Formula, Symmetry, Functional, Result, observed
SmSbTe, P4/nmm, PBE, formation enthalpy -1.05 eV per atom, -
β-tin nitride, P6₃/m, PBE, calculated density 5.696 g/cc; avg. NN distance r_NN 2.052 angstrom; cell parameter a 8.941 angstrom; c 3.471 angstrom; mean Sn-site bond distance (CN = 4) 2.060 angstrom, "Sn3N4 (γ, spinel, Fd-3m): density = 7.42 g/cm³"